Formula; Space group; System; Method; Remark; Result
the aqueous equilibrium [Ga(H2O)6]³⁺ + C2H2N3⁻ ⇌ [Ga(C2H3N3)(OH)(H2O)4]²⁺ + H2O; -; ligand, in any protonation state: 1,2,3-triazole; ωB97M-V/C-PCM//B3LYP-D4 with no outer waters; the same calculation in ωB97M-V/SMD missed its lab check; log₁₀ K_bind (25 °C) 26.7
TiN; Fm-3m; in tension along [211], other stresses relaxed; r2SCAN meta-GGA; -; lowest normal-mode frequency of a small supercell at tensile strain ε = 12.5% (centre-of-mass translations omitted, negative for an unstable mode) -0.72 THz
the product complex of the gas-phase reaction Si(OCH3)3(CH2CH2CH3) + SiF(OSiH3)3 → SiF(OCH3)2(CH2CH2CH3) + Si(OCH3)(OSiH3)3; -; "singlet; second reactant: a molecular model of a fluoride; surface modeled: silica"; ωB97X-D3(BJ); -; "relative entropy at 298 K and 1 bar (vs. separated reactants) -189.8 J/(mol K); net Hirshfeld charge on the first reactant moiety 0.11 e"
gas-phase electron-impact dissociative ionization e + RuF2(OH) → RuF2⁺ + OH + 2e; -; -; PBE0-D3(BJ)//ωB97X-D3(BJ); not checked against measurements; Eth (thermochemical, 0 K) 12.73 eV
self-trapped holes (peroxide, charge state +2) in amorphous Ga-Zn-O (Ga:Zn = 1:2); -; on atoms no more than a few Å from an O site at the VB top that originally had 1.81 Å, 1.89 Å and 1.89 Å bonds to Zn; HISS; "a learned potential made the glass; not checked against measurements, and a related check on crystals missed; a single hole may be bound too weakly; one site in one model; includes a lasting rearrangement of the glass; a lower form of another sort isn't counted"; correlation energy U -1.03 eV
gas-phase dissociation TiCpBr3⁻ → TiCpBr2 + Br⁻; -; -; ωB97M-V//ωB97X-D3(BJ); not checked against measurements; reaction energy for dissociation at 0 K 2.04 eV
the gas-phase dissociation LuBr2 → LuBr + Br; -; -; r2SCAN-D4//ωB97X-D3(BJ); not checked against measurements; bond dissociation energy at 0 K 4.25 eV
freestanding (-111)-oriented monoclinic HfO2 (P21/c) thin film with a thickness of 6 cation layers; -; bare, doped with 1 Al for Hf and 1 F for O per 44 Å² cell, dopants in the outermost cation layer; r2SCAN+rVV10; this method missed its lab check; solute segregation energy E_segr from the film's mid-thickness (negative for favourable segregation) -1.075 eV per Al
tetragonal Hf0.5Zr0.5O2:Si (P42/nmc, Si at 6.25% of cations); -; lattice-matched to the polar phase's (111) plane under +3% biaxial strain, own minimum-energy orientation, cation disorder from a single Hf15Zr15Si2O64 SQS; HSE06 on r2SCAN+rVV10 geometries; "not checked against measurements; the tetragonal cell is distorted, and is tetragonal only on average"; calculated energy band gap (counting any defect levels) 5.7 eV
single Cu adatom on Cu(111) with a 3:1 Cu:Pt mixed surface layer; -; -; r2SCAN+rVV10; "not checked against measurements; the added element's arrangement is assumed"; ΔE_hop, easy direction 0.108 eV
single Pt atom on freestanding 1H-MoTe2 monolayer with one Te vacancy in the top Te layer; -; relaxed adsorption configuration, approached from below; r2SCAN+rVV10; -; "Bader charge of Pt -0.49 e; Hirshfeld atomic spin moment, Pt 0.00 Bohr magnetons; N↑ − N↓ 0 Bohr magnetons; shortest Pt–Te interatomic distance 2.51 Å; shortest Pt–Mo interatomic distance 2.80 Å"
gas-phase ion-pair formation e⁻ + HfF2(NMe2)2 → HfF(NMe2)2⁺ + F⁻ + e⁻; -; -; r2SCAN-D4//ωB97X-D3(BJ); not checked against measurements; Eth (thermochemical, 0 K) 9.64 eV